DFT results

Formula & Case & Functional & Remark & Bond dissociation energy D_0 [eV] \\
\hline
the gas-phase dissociation NbO(OH)2 → NbO(OH) + OH & - & CCSD(T)//ωB97X-D3(BJ) & not checked against measurements; some of this molecule's thresholds have a large triples correction & 5.43 \\
TeCl + SiH$_3$ dissociation channel of the isolated Te(SiH$_3$)Cl molecule & - & r2SCAN-D4//ωB97X-D3(BJ) & not checked against measurements & 2.38 \\
separation of gas-phase In(NH$_2$) into neutral In and NH$_2$ fragments & - & ωB97M-V//ωB97X-D3(BJ) & not checked against measurements & 3.04 \\
gas-phase dissociation MoCpH(CO)3 → MoH(CO)3 + Cp & - & r2SCAN-D4//ωB97X-D3(BJ) & not checked against measurements & 4.76 \\
gas-phase dissociation Hdmap → CH3CH(CH2)OH + NMe2 & parent molecule: 1-dimethylamino-2-propanol & ωB97M-V//ωB97X-D3(BJ) & not checked against measurements & 3.44 \\
gas-phase dissociation SnMe(OMe) → Sn(OMe) + CH3 & - & r2SCAN-D4//ωB97X-D3(BJ) & not checked against measurements & 2.29 \\
gas-phase dissociation Sn(OH)(acac) → Sn(OH) + acac & acac: acetylacetonato & PBE0-D3(BJ)//ωB97X-D3(BJ) & not checked against measurements & 3.84 \\
the gas-phase dissociation PMe2(iPr) → PMe2 + iPr & - & B2GP-PLYP-D3(BJ)//ωB97X-D3(BJ) & not checked against measurements & 2.83 \\
YCl$_3$ + C$_2$H$_4$ dissociation channel of the isolated YCl$_3$(C$_2$H$_4$) molecule & - & PBE0-D3(BJ)//ωB97X-D3(BJ) & not checked against measurements & 0.80 \\
gas-phase dissociation GeH2MeCl → GeHMeCl + H & - & B2GP-PLYP-D3(BJ)//ωB97X-D3(BJ) & not checked against measurements & 3.46 \\
IF$_5$ + F channel of gas-phase IF$_6$ dissociation & - & CCSD(T)//ωB97X-D3(BJ) & not checked against measurements & 0.86 \\
the gas-phase dissociation CrOCl → CrCl + O & - & r2SCAN-D4//ωB97X-D3(BJ) & not checked against measurements & 5.23 \\
Mo(C$_2$H$_4$) + CO dissociation channel of the isolated Mo(C$_2$H$_4$)(CO) molecule & - & ωB97M-V//ωB97X-D3(BJ) & not checked against measurements; a ground state's spin is unsure & 1.08 \\
SiF + O channel of gas-phase SiOF dissociation & - & CCSD(T)//ωB97X-D3(BJ) & not checked against measurements & 5.62 \\
gas-phase dissociation BMe2(SMe) → BMe2 + SMe & - & r2SCAN-D4//ωB97X-D3(BJ) & not checked against measurements & 4.35 \\
NO$_2$ + H channel of gas-phase HONO dissociation & parent molecule: nitrous acid & PBE0-D3(BJ)//ωB97X-D3(BJ) & not checked against measurements & 3.04 \\
NH + Cl channel of gas-phase NHCl dissociation & - & B2GP-PLYP-D3(BJ)//ωB97X-D3(BJ) & not checked against measurements & 2.52 \\
V(SiH$_3$)$_2$ + SiH$_3$ dissociation channel of the isolated V(SiH$_3$)$_3$ molecule & - & ωB97M-V//ωB97X-D3(BJ) & not checked against measurements & 1.53 \\
the gas-phase dissociation MoO(acac) → MoO + acac & acac: acetylacetonato & r2SCAN-D4//ωB97X-D3(BJ) & not checked against measurements; a ground state's spin is unsure & 5.02 \\
the gas-phase dissociation NbMe2 → NbMe + CH3 & - & r2SCAN-D4//ωB97X-D3(BJ) & not checked against measurements & 2.62 \\
the gas-phase dissociation SiHClBr → SiClBr + H & - & PBE0-D3(BJ)//ωB97X-D3(BJ) & not checked against measurements & 2.07 \\
gas-phase dissociation VCl3(SMe) → VCl2(SMe) + Cl & - & r2SCAN-D4//ωB97X-D3(BJ) & not checked against measurements & 3.71 \\
gas-phase dissociation GaCl2(OiPr) → GaCl(OiPr) + Cl & - & r2SCAN-D4//ωB97X-D3(BJ) & not checked against measurements & 4.14 \\
gas-phase dissociation BiPh → Bi + Ph & - & ωB97M-V//ωB97X-D3(BJ) & not checked against measurements & 2.32 \\